tetragonal NdBiO2Cl2 in P4mm / r²SCAN+rVV10 / crystallographic density Dx 6.88 g/cm³ / energy relative to the most stable decomposition products 0 meV atom⁻¹
monoclinic BiMgSe2I in C2/m / r²SCAN / average volume per atom 28.7 Å3/atom
tetragonal SnMoO4 in I4_1md / r²SCAN / average volume per atom 11.8 Å3/atom
Al4SbP3 in Amm2 / r²SCAN+rVV10 / ΔEf -0.54 eV per atom
orthorhombic lead(II) sulfide (PbS) in Cmcm, neutral sulfur vacancy / HSE06+D3 / total magnetic moment difference (cell with one vacancy minus perfect cell) 0.00 μ_B
monoclinic IrCu2 in C2/m / r²SCAN / average volume per atom 12.6 Å3/atom
hexagonal Ba2Mg6Ge3 in P-62m / r²SCAN / average energy of a set of vacancies 1.37 eV
orthorhombic AgCdInSe3 in C222_1 / DD-RSH-CAM with spin-orbit coupling / computed Eg 1.40 eV
B6As in R-3m, (0001) surface / r²SCAN (remark: may be polar) / γ_surf 2.89 J m-2
orthorhombic InSn2Bi in Pmmn, (001)-oriented surface / r²SCAN+rVV10 / γ_surf 0.52 J m-2
Hf7ZrO16 in P1, (01-1) surface / r²SCAN (remark: may be polar) / γ_surf 1.64 J m-2
L21 Ni2MnGe, (110)-oriented surface / RPBE / Ead of N using RPBE -0.29 eV